DFT results

trigonal Ga$_3$SbTe$_2$ in P$\bar{3}$m1, No. 164 / r²SCAN / density 6.592 g/cm³ / mean distance to the nearest neighbour 2.879 Å / lattice constant a 4.108 Å / lattice constant c 10.10 Å / mean distance from the Ga site to its 6 nearest neighbours 2.910 Å
LaPtSi3 in I4mm / GGA-PBEsol (remark: without LO-TO splitting) / highest zone-center phonon 385 cm⁻¹
orthorhombic GaAl$_3$N$_3$P in Amm2, No. 38 / r²SCAN / lowest optical phonon at the zone centre (negative if imaginary) 114.9 cm⁻¹
rhombohedral Ba$_2$TiSnS$_6$ in R$\bar{3}$, No. 148 / PET-OMat-S (machine-learned potential) / formation energy -1.3 eV per atom
trigonal ordered InP$_{0.5}$As$_{0.25}$Sb$_{0.25}$ in P3m1, No. 156, (0001) in-plane biaxial strain of -1% / GFN1-xTB (tight binding) / volume 28 Å³ per atom
Sc5In in P-62m / PET-OMat-S (machine-learned potential) / formation energy -0.1 eV per atom
Bi5SbWO12 in P1, +3% biaxial strain in the (010) plane / r²SCAN / static dielectric constant 38
tetragonal KCu$_2$As$_2$ in I4/mmm, No. 139 / r²SCAN / phonon-limited resistivity at 300 K 21 μΩ cm
rhombohedral MgTiN$_2$ in R$\bar{3}$m, No. 166, lattice parameters set to MgZrN$_2$ values / HSE / calculated band gap 1.5 eV
tetragonal BaAuAlGe$_2$ in I4mm, No. 107 / HSEsol+SOC / density of states within about 0.2 eV of the Fermi level 0.291 states/eV per atom
tetragonal Li$_2$RaGeSe$_4$ in I$\bar{4}$2m, No. 121 / HISS / volume 27 Å³ per atom
CdHg3SSe3 in Pm / GGA-PBEsol / transverse speed of sound in a polycrystal 1.393 km/s / elastic Debye temperature 154.6 K